C7H9Cl4Hg2NO [#2]; r2SCAN+rVV10; CBM effective mass: 1.20 mₑ
potassium silver palladium fluoride (K3Ag2PdF9) [#164]; r2SCAN; CBM effective mass: 0.72 mₑ
C15H15Cl2N3O4 [#2]; r2SCAN+rVV10; CBM effective mass: 5.90 mₑ
KHoP4O12 [#15]; r2SCAN; CBM effective mass: 0.52 mₑ